Simulation summary

- HfSe2 in P63/mmc, sheet, 2 layers: PBE+D3(BJ) cleavage energy Ecl 0.43 J/m²
- rhombohedral indium zinc sulfide in R3m, rhombohedral, nanosheet, 2 layers thick: LDA (remark: doubtful) vacuum work function 7.26 eV